Calculated properties

Si, complex of a H interstitial and C on a lattice site, charge 0, spin 1/2, about C3v symmetry, nucleus: Si with 4 Si at 2.35 to 2.36 Å, 5.68 Å from the atom with the most spin, mean of 3 alike by r²SCAN on HSE06 geometries (remark: the isotropic part lacks core polarization) => isotropic part of the ²⁹Si hyperfine tensor -25.5 MHz, axial component b of the ²⁹Si hyperfine tensor (A∥ = a + 2b) -2.36 MHz
4H-SiC, complex of the Si vacancy and a Mg-for-Si substitution, 4H polytype, charge +1, spin 3/2, on the quasi-cubic site of Si and the quasi-cubic site of Si, about C1 symmetry, nucleus: Si with 4 C at 1.85 to 1.90 Å, 1.85 Å from the atom with the most spin by r²SCAN on HSE06 geometries (remark: a state with opposed spins is lower; the ground state is unsure; the isotropic part lacks core polarization) => isotropic part of the ²⁹Si hyperfine tensor 17.8 MHz, axial component b of the ²⁹Si hyperfine tensor (A∥ = a + 2b) 0.43 MHz
low quartz (SiO2), complex of a F-for-O substitution and a B-for-Si substitution, charge -1, spin 1/2, about C1 symmetry, nucleus: Si with 3 O at 1.65 Å, with the most spin by HSE06 (remark: this charge is never the stable one; the isotropic part lacks core polarization) => isotropic part of the ²⁹Si hyperfine tensor -1550 MHz, axial component b of the ²⁹Si hyperfine tensor (A∥ = a + 2b) -55.5 MHz
beta-Si3N4 (P63/m), complex of the N vacancy and a Ge-for-Si substitution, charge 0, spin 1/2, on the N site with 3 Si at a mean 1.73 Å, about Cs symmetry, nucleus: Si with 3 N at 1.71 to 1.73 Å, 3.25 Å from the atom with the most spin by PBEsol on HSE06 geometries (remark: the isotropic part lacks core polarization) => isotropic part of the ²⁹Si hyperfine tensor -362 MHz, axial component b of the ²⁹Si hyperfine tensor (A∥ = a + 2b) -25.4 MHz
Si2N2O (Cmc21), complex of a H interstitial and the N vacancy, charge -1, spin 1/2, about C1 symmetry, nucleus: Si with 1 O at 1.68 Å, 2 N at 1.78 to 1.80 Å and 1 Si at 2.52 Å, 2.69 Å from the atom with the most spin by PBEsol on HSE06 geometries (remark: this charge is never the stable one; the isotropic part lacks core polarization) => isotropic part of the ²⁹Si hyperfine tensor -104 MHz, axial component b of the ²⁹Si hyperfine tensor (A∥ = a + 2b) -15.9 MHz